We ran PBEsol on the (101̄0) surface of hexagonal MnPdGe in No. 189 (d_slab = 16.2 Å) and found that its surface energy σ is 1.60 J/m².
When the (100) surface of CoNiSi2 in P21 (4.4 Å film) is calculated with r²SCAN, the surface energy σ is 1.44 J/m².